DFT results

formula & space group & method & remark & result \\
\hline
rhombohedral CsDyS$_2$ & #166 & r²SCAN and r²SCAN+rVV10 & - & electronic dielectric constant 4.67; ionic dielectric constant ε$_{ion}$ 6.99; index of refraction (n) 2.16; n$_{max}$ − n$_{min}$ 0.137; reflectance in the transparent region below the gap 0.135; α$_e$ 15.0 Å³ per formula unit \\
monoclinic CaO$_6$PtSr$_2$ & #14 & HSE06 & - & electronic dielectric constant 7.28; index of refraction (n) 2.70; n$_{max}$ − n$_{min}$ 0.162; reflectance in the transparent region below the gap 0.211; α$_e$ 22.3 Å³ per formula unit \\
tetragonal Al$_2$PSb & #115 & HSE06 & - & electronic dielectric constant 8.72; index of refraction (n) 2.95; n$_{max}$ − n$_{min}$ 0.042; reflectance in the transparent region below the gap 0.244; α$_e$ 16.8 Å³ per formula unit \\
rhombohedral As$_2$Se$_2$Te & #160 & r²SCAN and r²SCAN+rVV10 & - & electronic dielectric constant 31.4; ionic dielectric constant ε$_{ion}$ 668; index of refraction (n) 5.61; n$_{max}$ − n$_{min}$ 1.946; reflectance in the transparent region below the gap 0.486; α$_e$ 26.9 Å³ per formula unit \\
rhombohedral BaO$_8$Se$_2$Zn & #148 & HSE06 & - & electronic dielectric constant 3.02; index of refraction (n) 1.74; n$_{max}$ − n$_{min}$ 0.046; reflectance in the transparent region below the gap 0.073; α$_e$ 15.9 Å³ per formula unit \\
tetragonal AgF$_6$NiRh & #102 & HSE06 & - & electronic dielectric constant 2.98; index of refraction (n) 1.73; n$_{max}$ − n$_{min}$ 0.007; reflectance in the transparent region below the gap 0.071; α$_e$ 11.2 Å³ per formula unit \\
rhombohedral cesium iodate (CsIO$_3$) & #160 & HSE06 & - & electronic dielectric constant 3.07; index of refraction (n) 1.75; n$_{max}$ − n$_{min}$ 0.111; reflectance in the transparent region below the gap 0.075; α$_e$ 10.0 Å³ per formula unit \\
Sr2AgCuS2F2 & P-4m2 & r²SCAN & has imaginary modes & electronic dielectric constant 4.75; index of refraction (n) 2.18; n$_{max}$ − n$_{min}$ 0.273; reflectance in the transparent region below the gap 0.138; α$_e$ 19.0 Å³ per formula unit; highest polar longitudinal optical phonon frequency 389 cm-1 \\